Calculated properties

At the r2SCAN level, Pb2TiNbO6 (P4/mmm) shows a mean atomic volume of 13 Å³ per atom.
At the rev-vdW-DF2 level, InPbTe (R-3m) shows a mean atomic volume of 38 Å³ per atom.
At the PET-OMat-S (machine-learned potential) level, FeCoPtNi (Pmm2) shows a mean atomic volume of 12 Å³ per atom.
According to PBE, ZrWGa6 (C2/m) (-2% biaxial strain in the (010) plane) has a mean atomic volume of 16 Å³ per atom.